Within PBEsol, C3Nb2Zr [Immm] is found to have a volume of 11.5 Å³ per atom.

FSb3Si3Zr10 [P-62m] (no spin) was studied in r²SCAN, where its volume equals 20.3 Å³ per atom.

Within r2SCAN+rVV10, Sr2Ga7Ge [P4mm] is found to have a volume of 20.9 Å³ per atom.

Within r2SCAN+rVV10, Ta3In [Pm-3n] is found to have a volume of 18.4 Å³ per atom.

Within r2SCAN+rVV10, Ca3N2 [C2/m] is found to have a volume of 16.9 Å³ per atom.

Within r²SCAN, F8HfHgLi2 [I-4] is found to have a volume of 11.6 Å³ per atom.

Within r2SCAN+rVV10, Ba5Ca4Sr4 [I4/m] is found to have a volume of 54.9 Å³ per atom.

Within r2SCAN+rVV10, Sc7Ni2Te2 [Imm2] is found to have a volume of 21.3 Å³ per atom.